DFT results

Crystal  Space group  Method  Result
CoP$_3$O$_9$  #56  r2SCAN+U  shortest P–O bond length 1.49 Å; shortest Co–O bond length 1.88 Å
Sc$_3$MnIn$_3$Ge$_2$  #189  r2SCAN  shortest Mn–In bond length 2.71 Å; shortest In–Ge bond length 2.74 Å; shortest Sc–Mn bond length 2.94 Å
CoNi$_7$Cu$_4$  #164  r2SCAN  d$_{NN}$(Ni–Ni) 2.44 Å; shortest Co–Ni bond length 2.46 Å; d$_{NN}$(Cu–Cu) 2.47 Å
YPdAs$_2$  #129  r2SCAN  shortest Pd–As bond length 2.56 Å; d$_{NN}$(As–As) 2.85 Å; shortest Y–As bond length 3.02 Å
MgSn3Br8  C222  r2SCAN+rVV10  shortest Mg–Br bond length 2.69 Å; shortest Sn–Br bond length 2.92 Å
Cu2Fe3V(PO4)6  P1  r2SCAN+U  shortest P–O bond length 1.50 Å; shortest V–O bond length 1.79 Å; shortest Fe–O bond length 1.90 Å; shortest Cu–O bond length 2.00 Å
FrHgCmSe$_3$  #63  r2SCAN+rVV10  shortest Hg–Se bond length 2.60 Å; d$_{NN}$(Cm–Se) 2.95 Å; shortest Fr–Se bond length 3.67 Å
AgHfF$_6$  #225  r2SCAN  shortest Hf–F bond length 2.00 Å; shortest Ag–F bond length 2.20 Å
CsLiNpBr5  P-1  r2SCAN+rVV10  shortest Li–Br bond length 2.49 Å; shortest Np–Br bond length 2.84 Å; shortest Cs–Br bond length 3.66 Å
CuBrCl$_3$  #2  r2SCAN+rVV10  shortest Cu–Cl bond length 2.15 Å; d$_{NN}$(Br–Br) 2.36 Å
Y$_4$NiZn$_3$  #123  r2SCAN  shortest Y–Ni bond length 2.96 Å; shortest Y–Zn bond length 3.06 Å
La$_8$MgAl$_2$  #71  r2SCAN  d$_{NN}$(La–La) 2.95 Å; shortest La–Al bond length 3.30 Å; shortest La–Mg bond length 3.47 Å
La$_6$AgIn$_2$  #189  r2SCAN  shortest La–Ag bond length 3.14 Å; shortest La–In bond length 3.46 Å
Ca$_8$AgAl$_2$  #71  r2SCAN  d$_{NN}$(Ca–Ca) 3.16 Å; shortest Ca–Ag bond length 3.27 Å; shortest Ca–Al bond length 3.31 Å
KMgCl3  Pnma  r2SCAN  shortest Mg–Cl bond length 2.51 Å; shortest K–Cl bond length 3.14 Å
MgInAlO$_4$  #91  r2SCAN  shortest Al–O bond length 1.92 Å; shortest Mg–O bond length 1.99 Å; shortest In–O bond length 2.15 Å